We ran r2SCAN on ordered Ta<sub>1.5</sub>Nb<sub>0.5</sub>InC (space group P3m1, no. 156) and found that its In 5p orbital occupancy per atom is 2.2, its barycentre of the filled part of the In 5p band referenced to the Fermi energy is -3.72 eV, its C 2p orbital occupancy per atom is 3.2 and its barycentre of the filled part of the C 2p band referenced to the Fermi energy is -5.23 eV.
When Fr<sub>3</sub>Am(PO<sub>4</sub>)<sub>2</sub> (space group P-3m1, no. 164) is calculated with r2SCAN, the Am 6d orbital occupancy per atom is 1.3, the centre of gravity of the occupied Am 6d states with respect to the top of the valence band is -5.33 eV, the Am 5f orbital occupancy per atom is 6.2, the centre of gravity of the occupied Am 5f states with respect to the top of the valence band is -0.53 eV, the P 3p orbital occupancy per atom is 1.1 and the centre of gravity of the occupied P 3p states with respect to the top of the valence band is -6.28 eV.